DFT results

Q: What does r²SCAN+SOC give for C12H26N2O10 (P-1)?
A: The hole-band spin splitting is 0.00 meV, the valence-band spin-splitting coefficient α is 0.00 eV Å, the spin splitting of the conduction band is 0.00 meV and the spin-splitting coefficient αCB is 0.00 eV Å.

Q: What does r²SCAN give for Ti3VC2As2 (P3m1)?
A: The g(EF) is 0.59 per eV per atom.

Task: estimate the r²SCAN result for IrPd2Zn3 (P4/mmm).
Answer: minimum iridium–zinc bond distance d_min 2.59 Å and minimum palladium–zinc bond distance d_min 2.61 Å

Q: What does r²SCAN give for Rb2CeNi3S6 (Fmmm)?
A: The average net Bader charge per Rb atom is 0.85 e, the average net Bader charge per Ce atom is 1.89 e, the average net Bader charge per Ni atom is 0.51 e and the average net Bader charge per S atom is -0.85 e.

Task: estimate the r²SCAN result for PrMnSi2 (Cmcm).
Answer: bulk elastic modulus 84 GPa

Task: estimate the r²SCAN shifted to the HSE06 gap result for ZrH2Te (R3m).
Answer: index of refraction at 589 nm for light polarized perpendicular to the c-axis 3.17 and refractive index nc at 589 nm 4.04

Q: What does r²SCAN+rVV10 shifted to the HSE06 gap give for In5Se5Br (Pmn2_1)?
A: The theoretical energy difference ΔE (absorption onset minus band gap) is 0.14 eV, the direct absorption onset at α = 10 μm⁻¹ is 2.41 eV, the α_dir(589 nm) is 4.7 per μm and the ideal solar cell efficiency for a 0.5 μm thick absorber with direct absorption only is 27.9 %.

Task: estimate the r²SCAN+U+rVV10 result for RbFe2PdCl8 (C2/m).
Answer: hole mass along the b-axis 1.1 mₑ and hole effective mass along the a axis 3.2 mₑ